First-principles data

According to rev-vdW-DF2, outward diffusion of F at the Al/Sc-terminated Al3Sc(111) surface (1.1 F atoms/nm², from its most stable site 2.15 to 4.3 Å deep to that up to 2.15 Å deep) (remark: not checked against measurements) has an Ea (overall, without ZPE) of 0.13 eV, a change in the energy barrier on including zero-point energy of -0.01 eV and a prefactor of the rate constant at 300 °C of 3.7e+12 s⁻¹.
According to r2SCAN+rVV10, a free-standing (100) film of 5 cation layers cut from body-centred tetragonal (P42/mnm) AlN (indexed on a 5.3 × 5.3 × 3.1 Å cell, bare) (remark: this method missed its lab check) has a surface relaxation of the metal-layer spacing d_1,2 compared with the bulk crystal (first layer outermost, mean of both surfaces) of -5.3 % and a surface relaxation of the metal-layer spacing d_2,3 compared with the bulk crystal (first layer outermost, mean of both surfaces) of -1.3 %.
At the PBE0-D3(BJ)//ωB97X-D3(BJ) level, ion-pair production in the gas phase (e + TaI3 → TaI2⁺ + I⁻ + e) (remark: not checked against measurements; a ground state's spin is unsure) shows a thermodynamic threshold energy at 0 K of 7.76 eV.
According to r2SCAN with HSE06 band edges, Ge_Zr in ordered Hf0.5Zr0.5O2 in P21 (an ordered alloy) (remark: such peaks were too low in GaN) has a free-to-bound emission peak (radiative hole capture, initial q = -2) of 2.29 eV.
According to one-shot HSE06 on r2SCAN+rVV10 orbitals and geometries, a free-standing (-111) film of 6 cation layers cut from monoclinic (P21/c) HfO2 (bare, doped with 1 La for Hf and 1 F for O per 44 Å² cell, dopants in the outermost cation layer) (remark: not checked against measurements; the k-mesh can miss a band edge) has an IP (surface near the dopants) of 6.61 eV, an IE (face away from the dopants) of 7.60 eV, an EA (surface nearest the dopants) of 1.22 eV, an electron affinity χ on the far side of the film of 2.22 eV and a calculated band-gap energy (counting any surface states) of 5.38 eV.
According to DFT (r2SCAN), vacancy-mediated migration of Ru in tungsten carbide in P-6m2 (on W's site, paired with a vacancy of W) has a Bader atomic charge of ruthenium in the transition-state configuration of 0.72 e, a local magnetic moment on Ru in the transition state of 0.0 μ_B, a transition-state relaxation volume of -0.1 Å3 and a minimum Ru-C distance at the transition state of 1.90 Å.
According to ωB97M-V//ωB97X-D3(BJ), the gas-phase dissociation Ge(vinyl)2 → Ge(vinyl) + C2H3 (remark: not checked against measurements) has a bond dissociation energy at 0 K of 3.23 eV.
According to DFT (r2SCAN), Zr on Hf's site next to a vacancy of O in monoclinic HfO2 in P21/c (charge 0, on the O site with 4 Hf at 2.14 to 2.25 Å, atom: Zr with 6 O at 2.05 to 2.25 Å, part of the defect) (remark: the vacancy's electrons may be shared out unevenly) has a net Bader charge on Zr in the ground state of 2.04 e.
At the DFT (r2SCAN) level, an O atom (neighbours Ga at 1.91 Å (which has 3 O), Zn at 2.09 Å (3 O), In at 2.17 Å (5 O), In at 2.44 Å (6 O); 2.62 Å from the defect) at an O vacancy holding one H (charge 0; as H on metal; the missing O was bonded to 2 Ga and 1 Zn; nearest metals Zn at 1.7 Å, Ga at 1.7 Å, Ga at 2.7 Å, Ga at 3.6 Å and In at 3.8 Å) in a-InGaZnO4 at a low density of 4.75 g/cm³ (remark: not checked against measurements; a learned potential made the glass; it may ionize in a larger cell; this form is never the stable one in HSE06) shows an oxygen-17 isotropic hyperfine coupling (HFC) of -87.0 MHz, a principal value of A(¹⁷O) with the smallest magnitude of -75.0 MHz, an intermediate-magnitude principal component of the oxygen-17 hyperfine interaction of -76.0 MHz and a largest-magnitude ¹⁷O A-tensor principal component of -110 MHz.
At the optB88-vdW//rev-vdW-DF2 level, HCO* decomposition to CH* + O* on the Si termination of C49-TiSi2(021) in the a < c < b cell setting (remark: the same calculation in rev-vdW-DF2 missed its lab check) shows an activation energy (Ea) relative to the adsorbed reactant state of 0.31 eV.
According to HSE06 (relaxed in HSE06), interstitial H in amorphous In-Ga-Zn-O with an In:Ga:Zn atomic ratio of 1:2:1 (171-atom sample no. 4, Fermi level at the conduction band minimum, against ½H2) (remark: a learned potential made the glass; not checked against measurements; includes a lasting rearrangement of the glass) has an E_form at the most stable site (OH beside 2 trapped e⁻, q = -1) of 0.44 eV.
According to HSE06-D3(BJ)//r2SCAN+rVV10, the etch step (*Ge)(*Si)SiCl2 → the surface without it + SiCl2(g) (SiCl2 leaving; once the site has reacted with 1 Cl2) on Si0.5Ge0.5(100)-(2×1) with one Cl per dimer atom (1.22 nm² cell) (remark: r2SCAN+rVV10 missed its lab check on desorption; includes the strain of a crowded layer; one random arrangement of the alloy) has a ΔE to the separated products of 2.13 eV and an E_des(product) of 0.40 eV.
At the DFT (r2SCAN) level, substitutional N on the O site in amorphous Ga-Zn-O (Ga:Zn = 1:5) (charge +1, as N bonded to an O, with O bonded to Ga at 1.94 Å, Zn at 2.18 Å, and N bonded to Ga at 1.94 Å, Zn at 1.98 Å, Zn at 1.99 Å) (remark: a learned potential made the glass) shows an O–N bond length of 1.526 Å, a wavenumber of the highest harmonic normal mode of the defect in a frozen host of 778 cm⁻¹, a Bader charge on that O atom of -0.90 e and a Bader charge on that N atom of -0.89 e.
According to r2SCAN+rVV10, initially clean InP(110) after adsorption of 16.3 F atoms per nm² (1.47 nm² cell) (remark: a rebuilt layer, which a real surface needn't reach) has an average Bader atomic charge before the modification, for lifted surface P bonded to 3 of the added F of -0.82 e, a post-modification mean Bader charge, lifted surface P bonded to 3 added F of 2.55 e, an average length of the intact P–In back bonds before surface modification (lifted surface P bonded to 3 added F) of 2.509 Å and an average length of the remaining back bonds to In on the modified surface, for lifted surface P binding 3 added F of 2.797 Å.
At the ωB97M-V//r2SCAN+rVV10 level, AlMe2(OiPr) adsorbed on Si(100)-(2×1), with one OH and one H on each dimer, and every OH on the same side of the row (coverage 0.85 per nm², intact) (remark: not checked against measurements; counts from the monomer, though the vapour can be largely dimers) shows an adsorption energy (negative if bound) of -1.76 eV.
At the HSE06 + Boltzmann transport with a constant mean free path level, dicalcium nitride in R-3m (r2SCAN structure) (remark: the same calculation in r2SCAN missed its lab check; without dispersion, so weakly bound layers or chains may lie too far apart; so anisotropic that a polycrystal's value can lie far from the mean) shows a low-field Hall coefficient R0 for H ∥ a at T = 295 K of -2.34 ×10⁻¹⁰ m³/C, an ordinary weak-field Hall coefficient at 295 K with the field along the c axis (negative for electron-like carriers) of -4.46 ×10⁻¹⁰ m³/C and a direction-averaged ordinary low-field Hall coefficient RH at 295 K (negative for electrons) of -3.05 ×10⁻¹⁰ m³/C.
According to DFT (r2SCAN), a Si vacancy near the interface of SiO2 on the polar faces of 4H-SiC (model 4) (3.8 Å into the 4H-SiC from interface 2, the C face, (000-1), of 4H-SiC against SiO2, at a site bonded to 4 C) (remark: one site in one model; the same calculation in HSE06 missed its lab check) has a -1/-2 CTL referenced to the 4H-SiC VBM of 1.95 eV and a -2/-3 CTL referenced to the 4H-SiC VBM of 2.42 eV.
At the hybrid DFT (HSE06) level, F_C in diamond (carbon) (charge -1, spin 1, about C3v symmetry, nucleus: C with 4 C at 1.54 to 1.55 Å, 2.51 Å from the atom with the most spin, mean of 3 alike) shows an isotropic ¹³C hyperfine coupling constant of 7.08 MHz, a ¹³C anisotropic hyperfine parameter b (A∥ = a + 2b) of -0.73 MHz, a site spin magnetisation (Voronoi-cell integration) of 0.013 electrons, a s-orbital spin population in the atom's PAW sphere of 0.002 electrons and a spin-up minus spin-down p occupation in the atom's PAW sphere of 0.010 electrons.
At the binary-encounter-Bethe (BEB) theory on Hartree-Fock orbitals with an ωB97M-V threshold level, gaseous Ru(allyl)(CO)2 (name: (allyl)dicarbonylruthenium) (remark: not checked against measurements; Hartree-Fock's electronic state may differ from DFT's) shows an electron-impact total ionization cross section (TICS) at 10 eV of 0.337 Å², an electron-impact total ionization cross section (TICS) at 12 eV of 1.17 Å², an electron-impact total ionization cross section (TICS) at 15 eV of 2.74 Å², an electron-impact total ionization cross section (TICS) at 20 eV of 5.91 Å², an electron-impact total ionization cross section (TICS) at 30 eV of 11.3 Å² and an electron-impact total ionization cross section (TICS) at 50 eV of 16.1 Å².
At the PBE0-D3(BJ)/SMD//B3LYP-D4 level, the hydrolysis in liquid water of the Si–C linkage of a SiF3-CH3 cluster representing a low-dielectric-constant organosilicate (4 further explicit waters, in pure water, associative path) (remark: this method missed its lab check) shows a complexation free energy at 25 °C (reactant complex minus separated reactants) of 28.8 kJ mol⁻¹, a ΔG‡(TS1) vs. separated reactants (Si–O formation, 25 °C) of 44.4 kJ mol⁻¹, a relative free energy ΔG of the adduct IM1 at 25 °C (separated reactants taken as zero) of 34.3 kJ mol⁻¹, a TS2 free energy referenced to the free reactants (H-transfer step, T = 25 °C) of 36.8 kJ mol⁻¹, a G_rel of intermediate 2 (adduct, 25 °C, reference: reactants at infinite separation) of 34.4 kJ mol⁻¹ and a Gibbs energy of the third transition state relative to the separated reactants (Si-C breaks and H transfer, 25 °C) of 148.2 kJ/mol.
According to r2SCAN + T-matrix and Boltzmann transport, Si_Ga in gallium(III) nitride (charge +1, no free-carrier scattering, 1e20 defects/cm³) (remark: this method missed its lab check on dopants that give free carriers; the defect's scattering is probably a little low) has a mean phonon relaxation rate due to defect scattering at 1 THz of 0.027 ns⁻¹, a mean phonon relaxation rate due to defect scattering at 1.5 THz of 0.14 ns⁻¹, a mean phonon relaxation rate due to defect scattering at 2 THz of 0.44 ns⁻¹, a mean phonon relaxation rate due to defect scattering at 3 THz of 2.3 ns⁻¹, a mean phonon relaxation rate due to defect scattering at 4 THz of 8.4 ns⁻¹ and a mean phonon relaxation rate due to defect scattering at 6 THz of 49 ns⁻¹.
At the r2SCAN+rVV10 with HSE06 band edges level, Al_Ge in alpha-germanium monoselenide (remark: this method missed its lab check) shows a highest stable charge state of 1 e and a lowest charge state that is stable of -1 e.
At the r2SCAN ΔSCF on r2SCAN+rVV10 geometries level, an Al atom (in C2H6Al; bonded to 2 C, and to 2 O of the surface) of reacted AlMe2Cl (split into C2H6Al (on Al and O) and Cl (on Al)) on bare non-crystalline Al2O3 (coverage 0.90 per nm²) (remark: not checked against measurements; one small patch, and a learned potential made the glass; other products may be lower) shows a ΔEB(Al 2p3/2) relative to gaseous Me2AlCl (reference Al bound to 2 C and Cl) of -0.43 eV, an initial-state part of the Al 2p3/2 shift (relative to Al bonded to 2 C and Cl in gaseous AlMe2Cl) of 0.52 eV and a final-state (screening) part of the Al 2p3/2 shift (relative to Al bonded to 2 C and Cl in gaseous AlMe2Cl) of -0.95 eV.
At the PBE0-D3(BJ)//ωB97X-D3(BJ) level, gaseous GeMe (name: methylgermanium) (remark: not checked against measurements) shows a vertical ionization potential of 7.08 eV, an adiabatic ionisation potential (AIP) of 7.02 eV, a vertical electron affinity (VEA) of 0.79 eV, an EA_adiab of 0.85 eV and a first VDE of the corresponding monoanion of 0.90 eV.
According to PW6B95-D3(BJ)//ωB97X-D3(BJ), the gas-phase protolysis SiH3N(CH3)2 + N2H4 → SiH2(N(CH3)2)(NHNH2) + H2 (remark: the same calculation in ωB97M-V missed its lab check on activation energies) has an enthalpy of the singlet transition state relative to the separated reactants at 298 K of 128.5 kJ mol⁻¹.
According to ωB97M(2)//PBE0-D3(BJ), gaseous TaBr (remark: spin-orbit coupling is treated only roughly; a ground state's spin is unsure) has an energy of the quintet relative to the triplet of 3.9 kJ/mol and a ΔE(BS singlet − triplet) of 30.8 kJ mol⁻¹.
At the B2GP-PLYP-D3(BJ)//ωB97X-D3(BJ) level, electron ionization of gaseous BF(NH2) with neutral loss of BF to leave NH2⁺ and 2 free electrons (remark: not checked against measurements) shows a thermodynamic threshold energy at 0 K of 14.51 eV.
At the transition-state theory on ωB97M-V//r2SCAN+rVV10 level, the reaction [C4H9S]* + Ru(EtCp)2 → EtCp* + [C4H9S]Ru(EtCp) (Ru(EtCp)2 = bis(ethylcyclopentadienyl)ruthenium) at a full inhibitor layer of butanethiol (bound by BuSH + OH* → C4H9S* + H2O; 3.1 per nm²) on a-Ta2O5 slab with 4.7 surface OH per nm² (1.27 nm² cell, gas at 10 Pa) (remark: not checked against measurements; from a constrained structure, not a true saddle; one patch of a glass that a learned potential made; the slab has a lower form; with estimated vibrations) shows a common logarithm of the forward reaction rate coefficient (per second, from the adsorbed state) at 250 °C of -18.5.
At the r2SCAN + Boltzmann transport with a constant relaxation time level, LiPd2Tl in I4/mmm (r2SCAN structure) (remark: this method missed its lab check on Hall coefficients for a constant mean free path; the mean Hall coefficient's sign depends on the scattering that is assumed; so anisotropic that a polycrystal's value can lie far from the mean) shows a low-field Hall coefficient R0 for H ∥ a at T = 295 K of -0.882 ×10⁻¹⁰ m³/C, an ordinary weak-field Hall coefficient at 295 K with the field along the c axis (negative for electron-like carriers) of 0.782 ×10⁻¹⁰ m³/C and a direction-averaged ordinary low-field Hall coefficient RH at 295 K (negative for electrons) of -0.327 ×10⁻¹⁰ m³/C.
According to scalar-relativistic CCSD(T), the Rb + Ir system (two neutral atoms in free space) (lowest electronic state found, relative to the separate atoms) (remark: not checked against measurements) has a two-body interaction energy at 0.5 Å separation of 3330.2 eV, a two-body interaction energy at 0.6 Å separation of 1760.8 eV, a two-body interaction energy at 0.7 Å separation of 1011.2 eV, a two-body interaction energy at 0.8 Å separation of 609.8 eV, a two-body interaction energy at 0.9 Å separation of 373.2 eV and a two-body interaction energy at 1 Å separation of 230.0 eV.
At the DFT (PBEsol) level, rutile-type TiO2 with 2 substitutional Al on the Ti sublattice and 1 vacancy on the O sublattice per 8-formula-unit cell (lowest arrangement found, (101) film at -1% biaxial strain, space group P1, the ideal rutile cell's axes) (remark: not checked against measurements; undoped rutile TiO2 comes out much too soft; includes local shifts around the defects) shows a mean Ti polar displacement ⟨ua⟩ of 0.037 Å, an average polar displacement of Ti along b of 0.038 Å, a mean Ti polar displacement along the c axis of 0.045 Å and an ionic polarisation using formal charges of 12.5 μC/cm².
According to r2SCAN+rVV10, polar orthorhombic (Pca21) Hf0.5Zr0.5O2 with Mg on 3.12% of the cation sites and compensating vacancies on 1.56% of the O sites ((111) film at -3% biaxial strain, one quasi-random Zr16Hf15MgO63 cell, uniform polarization reversal with oxygen crossing the cation planes, through Pbcm) has a VTS per cation of 31.91 Å3 and a calculated band-gap energy (at the transition state) of 3.97 eV.